First-principles data

| compound | system | functional | remark | result |
|---|---|---|---|---|
| palladium vacancy defect on the (10-11)-oriented surface of Fe2P-type Pd2Si terminated by Pd atoms | lowest-energy termination, no surface reconstruction | r2SCAN meta-GGA | not checked against measurements; a lower path may exist; the crystal distorts easily, so it may depend on the cell; the path runs obliquely to this direction | magnitude of the saddle's imaginary frequency (along [010]) 1.5 THz |
| Cu vacancy on Al-terminated D513 Cu2Al3(0001) | outermost atoms shifted to the lowest-energy configuration found without enlarging the as-cut cell | r2SCAN meta-GGA | not checked against measurements; its lowest form is Al vacancy plus Al on Cu's site; a lower path may exist; this form of the face wouldn't be stable in equilibrium | magnitude of the saddle's imaginary frequency 1.4 THz |